Calculated properties

Formula & System & Functional & Remark & Result \\
\hline
bilayer of α-In2Se3-type Al2Se3 (fourfold side down) in AbBcA CaAbC stacking & sites lettered from the bottom, anions in capitals & optB86b-vdW & not checked against measurements; rough, as the gap is nearly or fully closed; sensitive to the choice of valence shells & energy relative to AbBcA BcCaB stacking 6.28 meV per unit cell; spacing of the atomic planes bounding the van der Waals gap 3.290 Å \\
a bilayer of α-In2Se3-type In2Te3 (fourfold side down) with its upper layer shifted 5/12 of the cell's long diagonal from AbBcA AbBcA stacking & sites lettered from the bottom, anions in capitals, AbBcA BcCaB is at 1/3 & r²SCAN+rVV10 & not checked against measurements; rough, as the gap is nearly or fully closed; a layer's own planes slip at some shifts, so it may keep its form only by symmetry & energy relative to AbBcA BcCaB stacking 12.92 meV per unit cell; spacing of the atomic planes bounding the van der Waals gap 3.324 Å; electrostatic potential offset between vacuum plateaus (top minus bottom) -1852.5 mV \\